Simulation summary

single gas-phase pair of neutral Be and P atoms, lowest state found, E(AB) − E(A) − E(B) | scalar-relativistic CCSD(T) (remark: not checked against measurements) | interaction energy (0.7 Å apart): 71.59 eV | interaction energy (0.8 Å apart): 47.56 eV | interaction energy (0.9 Å apart): 32.84 eV | interaction energy (1 Å apart): 22.83 eV | interaction energy (1.1 Å apart): 15.50 eV | interaction energy (1.2 Å apart): 10.10 eV
the reaction CH3C(O)CC(CH2)O* → CH3C(O)CC(CH)O* + H* on Ir(211) | rev-vdW-DF2 | C-H distance in the transition state (breaking bond): 1.43 Å | magnitude of the transition state's imaginary frequency (rigid slab): 700 cm-1 | net Bader charge on the adsorbate in the transition state: -0.81 e | zero-point correction to the forward barrier: -0.14 eV
amorphous SiO2 with 4.1 OH per nm², reaction O-H* + Hf(MeCp)2Me(OMe) → O-Hf(MeCp)2Me* + MeOH (Hf(MeCp)2Me(OMe) = methoxo(methyl)bis(methylcyclopentadienyl)hafnium), 1.45 nm² cell, gas at 10 Pa | transition-state theory on rev-vdW-DF2//r²SCAN+rVV10 (remark: this method missed its lab check on sticking probabilities; one patch of a glass that a learned potential made; the reference surface relaxed to a lower form; the slab has a lower form) | log10 of the rate constant of the reaction from the adsorbed state in s⁻¹ (250 °C): 3.9
cubic Rh in Fm-3m, isolated 1.21 nm thick (110) slab, 9 monolayers, 300 K, transport along [001] | PBEsol on rescaled r²SCAN geometries (remark: not checked against measurements; functionals differ widely on its moments) | ballistic conductance per width (Fermi level shifted by -0.2 eV): 20.1 G₀/nm | ballistic conductance per width (Fermi level shifted by -0.1 eV): 23.0 G₀/nm | ballistic conductance per width (Fermi level shifted by +0.1 eV): 25.2 G₀/nm | ballistic conductance per width (Fermi level shifted by +0.2 eV): 26.2 G₀/nm
clean Ru(0001), band of the torsion of CH3 bonded to N (mixed with the skeletal bend at N bonded to two C, Hf and Ru; rock of CH3 bonded to N; the higher in wavenumber of 2 such; one mode per cell) at the reacting site after the step Hf(NMe2)4 → Hf(NMe2)3* + NMe2*, cell covering 1.0 square nanometres | GGA-PBEsol (remark: such values missed their lab check in r2SCAN+rVV10; the product may have lower forms) | harmonic wavenumber: 435 cm-1
bare Mo(110), ordered monolayer of the phosphonic acid C2H7O3P (R-PO(OH)2 → RPO3H* + ½ H2, R = ethyl), 4.77 molecules per nm², 1 per cell | optB88-vdW on rev-vdW-DF2 geometries (remark: not checked against measurements) | reaction energy per molecule (from the uncoated surface and the gas, negative if favourable): -3.11 eV
gas-phase dissociative electron attachment e⁻ + InMe3(OH2) → InMe2(OH2)⁻ (as loosely held pieces) + CH3 | ωB97M-V//ωB97X-D3(BJ) (remark: not checked against measurements) | thermochemical threshold energy at 0 K: 1.49 eV
beryllium-doped InAs (F-43m) with a dopant concentration of 2.8×10²⁰ atoms/cm³ (1.56% of the indium replaced), periodically repeated neutral impurity, at the pure host's r2SCAN+rVV10 lattice constants, SOC not included | LAK on r²SCAN geometries (remark: not checked against measurements) | Fermi level below the valence band edge (undoped host with as many holes in rigid bands): 0.111 eV | density of states at the Fermi level (undoped host with as many holes in rigid bands): 3.8e+21 per eV per cm³
single gas-phase pair of neutral Cr and Xe atoms, lowest electronic state found, interaction energy divided by the bare nuclear Coulomb repulsion | scalar-relativistic r²SCAN (remark: not checked against measurements) | screening function (0.3 Å apart): 0.131 | screening function (0.35 Å apart): 0.104 | screening function (0.4 Å apart): 0.0833 | screening function (0.45 Å apart): 0.0679 | screening function (0.5 Å apart): 0.0548 | screening function (0.6 Å apart): 0.0357
the reaction C2H2* → CHC* + H* on W(110) | RPBE//rev-vdW-DF2 | activation barrier from the adsorbed reactant: 1.21 eV | energy of the transition state relative to the gas-phase reactant: -2.63 eV
4H-SiC, substitutional copper impurity at the silicon site, 4H polytype, charge -1, spin 1, on the hexagonal site of Si, about C3v symmetry, nucleus: C with 3 Si at 1.84 to 1.85 Å and 1 Cu at 2.02 Å, 2.02 Å from the atom with the most spin, mean of 3 alike | r²SCAN on HSE06 geometries (remark: not fully relaxed; in a test radical the isotropic part was over 25% off the all-electron value) | isotropic ¹³C hyperfine coupling a: 35.2 MHz | axial ¹³C hyperfine coupling b (A∥ = a + 2b): 14.1 MHz
the gas-phase reaction Al(CH3)2I → Al(CH3)I + CH3 | a collision-limit estimate on r²SCAN-D4//PBE0-D3(BJ) with Lindemann falloff (remark: not checked against measurements) | log10 of an upper bound on the rate constant in s⁻¹ (300 °C, in 100 Pa of N2): -10.4
ZnO in the flat-layer P6_3/mmc-type hexagonal structure (planarity imposed), with Na on 4.17% and Sc on 4.17% of cation sites, 0 GPa, Zn44Na2Sc2O48 quasirandom supercell, single configuration | HSE06 on r²SCAN+rVV10 geometries (remark: not checked against measurements) | energy relative to the wurtzite phase: 102.6 meV per formula unit
amorphous InGaZnO4, reaction Zn-O + H2O → Zn-OH + H-O of one molecule with one Zn-O bond, at one 1.89 Å bond picked as typical, with the attacked Zn bonded to 4 O, and the leaving O to 2 Ga and 1 Zn at angles of 114° and 128° to the bond | rev-vdW-DF2 on r²SCAN+rVV10 geometries (remark: barely checked against measurements; a learned potential made the glass; other bonds change too; probably about 0.2 eV too low, to judge by coupled cluster on molecules; the search is unsure in glasses with a metal; includes the molecule's move from another atom, where it may react more easily; the attacked bond doesn't fully break) | activation barrier (from the molecule's lowest state beside the bond): 1.14 eV
gas-phase dissociation GaMe3(OMe2) → GaMe3 + Me2O | B2GP-PLYP-D3(BJ)//ωB97X-D3(BJ) (remark: not checked against measurements) | bond dissociation energy at 0 K: 0.57 eV
rupture of the Si–N linkage upon OH⁻ attack on SiF3–NHSiH3 (a molecular model of silicon nitride) in aqueous media, microsolvated by 3 extra waters, 1 mol/L etchant, associative route | DLPNO-CCSD(T)/CBS//B3LYP-D4 plus ωB97M-V/SMD solvation (remark: this method missed its lab check; the change with temperature is unreliable; ωB97M-V's Si-N barriers are far below those from measured etch rates) | log10 of the Eyring rate per bond in s⁻¹ (80 °C, 1 mol/L of etchant): 3.0
amorphous indium gallium zinc oxide with an atomic ratio of In:Ga:Zn = 10:1:1, O atom (bonded to 3 In and 1 Ga; 3.40 Å from the defect) at interstitial H (charge -1; as H on metal; nearest metals In at 1.8 Å, In at 2.1 Å, In at 2.9 Å, In at 2.9 Å and In at 3.2 Å) | r²SCAN (remark: such values missed their lab check; a learned potential made the glass; usually not the lowest form at this charge) | quadrupole coupling C_Q of ¹⁷O: -0.78 MHz | field-gradient asymmetry η: 0.79
BN in F-43m, O on N's site, charge +1 | GGA-PBEsol | on-site force constant of O (in any direction): 22.5 eV/Å²
gas-phase dissociative attachment (e + GeCl4(NH3) → NH3 + GeCl4⁻) | B2GP-PLYP-D3(BJ)//ωB97X-D3(BJ) (remark: not checked against measurements) | thermochemical threshold energy at 0 K: -1.73 eV
gas-phase ion-pair formation e⁻ + Hf(SiH3)(OMe)3 → Hf(OMe)3⁺ + SiH3⁻ + e⁻ | PBE0-D3(BJ)//ωB97X-D3(BJ) (remark: not checked against measurements) | thermochemical threshold energy at 0 K: 7.50 eV
diamond cubic Si in Fd-3m, interstitial B | G₀W₀@r²SCAN + r²SCAN relaxation energies (remark: a lower state may be missing; the guest may have taken a host atom's site; not converged with the cell's size; not checked against measurements) | transition level above valence band (+1/-1): 1.06 eV
SiMe2(NMe2)2 adsorbed on hydroxylated anatase TiO2(001), with 4.7 terminal OH per nm², coverage 0.78 × 10¹⁴ cm⁻², molecular state | r²SCAN+rVV10 (remark: the real surface's reconstruction is left out; at best metastable, as a reacted form is lower in r2SCAN+rVV10) | shortest bond from adsorbate N to surface Ti: 2.39 Å | largest change in Si-N bond length on adsorption: 0.107 Å | largest change in C-N bond length on adsorption: 0.042 Å | largest change in Si-C bond length on adsorption: -0.021 Å
non-crystalline In-Zn oxide of metal composition In:Zn = 2:1, In atom (with a share of the trapped electrons; neighbours O at 2.19, 2.20, 2.30, 2.32 and 2.32 Å; nearest metal In at 3.04 Å; 2.42 Å from the defect) at interstitial H (charge -1; as a hydroxyl; nearest metals In at 2.3 Å, Zn at 2.3 Å, In at 2.4 Å, In at 2.5 Å and In at 2.9 Å) | HSE06 ΔSCF on r²SCAN geometries (remark: not checked against measurements; a learned potential made the glass; it may ionize in a larger cell; metals trap two of the electrons, and in HSE06 such forms are almost never as stable as charge +1; includes a lasting rearrangement of the glass; without the cell's charged background, about 0.2 eV higher per unit of positive charge) | core-level In 3d binding-energy shift (relative to its element's mean in the defect-free film): -0.40 eV
polar orthorhombic (Pca2_1) ZrO2, Al on 6.25% of cation sites, Ge on 3.12% of cation sites, compensating O vacancies on 1.56% of O sites, zero stress, single Zr29Al2GeO63 SQS, single domain, axis 1 ∥ long axis, axis 3 ∥ P (fluorite reference) | r²SCAN+rVV10 (remark: not checked against measurements; the polar phase is strongly distorted) | piezoelectric constant e33: -1.47 C/m² | piezoelectric constant e31: -1.25 C/m² | piezoelectric constant e32: -2.04 C/m² | piezoelectric constant e15: -0.17 C/m² | piezoelectric constant e24: 1.05 C/m²